Simulation summary

Formula	Symmetry	Case	Functional	Remark	Result
Be2BiI(11-20)	P3m1, No. 156	8.2 Å film	PBEsol	doubtful: the cells may differ in a second way, such as a distortion that only some of them made, so their differences needn't come from the stated change	surface energy per unit area 0.07 J/m^2
Fe2SeTe	Pmmn	(100) surface, 3.9 Å film	PBEsol	-	work function 4.49 eV